{"formula": "Rb2NaCuS2", "sg": "Ibam", "xc": "r2SCAN+rVV10", "Cu EFG V_zz [10²¹ V/m²]": -10.31, "Cu quadrupolar asymmetry parameter η_Q": 0.50, "⁶³Cu NQR frequency [MHz]": 28.56, "magnitude of the electric quadrupole coupling constant of the ⁶³Cu nucleus [MHz]": 54.86}
{"formula": "2H-YCuO2", "sg": "#194", "xc": "r2SCAN+rVV10", "Cu EFG V_zz [10²¹ V/m²]": -9.01, "Cu quadrupolar asymmetry parameter η_Q": 0.00, "⁶³Cu NQR frequency [MHz]": 23.98, "magnitude of the electric quadrupole coupling constant of the ⁶³Cu nucleus [MHz]": 47.95}
{"formula": "Rb3CuSe2", "sg": "#167", "xc": "r2SCAN+rVV10", "Cu EFG V_zz [10²¹ V/m²]": -9.54, "Cu quadrupolar asymmetry parameter η_Q": 0.00, "⁶³Cu NQR frequency [MHz]": 25.37, "magnitude of the electric quadrupole coupling constant of the ⁶³Cu nucleus [MHz]": 50.74}
{"formula": "RaCuP", "sg": "P63/mmc", "xc": "r2SCAN+rVV10", "Cu EFG V_zz [10²¹ V/m²]": 13.34, "Cu quadrupolar asymmetry parameter η_Q": 0.00, "⁶³Cu NQR frequency [MHz]": 35.48, "magnitude of the electric quadrupole coupling constant of the ⁶³Cu nucleus [MHz]": 70.95}
{"formula": "Cu3TiTe4", "sg": "#215", "case": "element: Cu", "xc": "r2SCAN+rVV10", "Cu EFG V_zz [10²¹ V/m²]": -1.15, "Cu quadrupolar asymmetry parameter η_Q": 0.00, "magnitude of the electric quadrupole coupling constant of the ⁶³Cu nucleus [MHz]": 6.12, "⁶³Cu NQR frequency [MHz]": 3.06}